S4SiZn2 in Pnma / HSE06+D3 / atomic volume: 21 Å^3/atom